{"formula": "w-AlN", "case": "S(N)–Ti(Al) complex, charge 0, spin 1, about C3v symmetry, nucleus: Al with 4 N at 1.86 to 1.94 Å, 2.72 Å from the atom with the most spin, mean of 3 alike", "xc": "HSE", "²⁷Al quadrupolar coupling constant [MHz]": 2.76, "asymmetry parameter of the electric-field-gradient (EFG) tensor": 0.75, "net spin within the atom's Voronoi cell [electrons]": 0.028, "spin-up minus spin-down p occupation in the atom's PAW sphere [electrons]": 0.001, "integrated d spin density inside the atomic PAW sphere [electrons]": 0.008}